DFT results

MgAl (space group Imma, orthorhombic) / LDA (remark: doubtful: it includes the strain energy of another functional's geometry) / energy relative to the R-3m order: -16.88 meV/atom
CaMgS2 (space group P4/mmm, tetragonal) / LDA (remark: doubtful: it includes the strain energy of another functional's geometry) / energy relative to the R-3m order: 42.16 meV/atom
VNbC2 (space group P4/mmm) / WC (remark: doubtful: it includes the strain energy of another functional's geometry) / energy relative to the R-3m order: 39.14 meV/atom
CoNi (space group Fd-3m, cubic) / LDA (remark: doubtful: it includes the strain energy of another functional's geometry) / energy relative to the R-3m order: -0.269 meV/atom
ScGaN2 (space group Fd-3m) / PET-OMAD-S (machine-learned potential) / energy relative to the R-3m order: 5.453 meV/atom
NaBiSe2 (space group P4/mmm) / PET-OMat-S (machine-learned potential) / energy relative to the R-3m order: 115.2 meV/atom
ordered SnS0.5Se0.5 (space group Fd-3m, cubic) / PET-OMat-S (machine-learned potential) / energy relative to the R-3m order: 0.000 meV/atom
ordered Mg0.5Zn0.5Se (space group Imma, orthorhombic) / PBEsol / energy relative to the R-3m order: -3.245 meV/atom
AlCu (space group Fd-3m) / PBEsol (remark: doubtful: it includes the strain energy of another functional's geometry) / energy relative to the R-3m order: 48.23 meV/atom